Calculated properties

At the r2SCAN level, Li diffusion via vacancies in Ni2Al3 (space group P-3m1) (substituting for Ni, as a complex with a vacant Ni site) shows a μ(Li) at the transition state of 0 μ_B, a transition-state relaxation volume of 5.5 Å³, a shortest Li-Al interatomic distance at the saddle point of 2.42 Å and a shortest Li-Ni interatomic distance at the saddle point of 2.65 Å.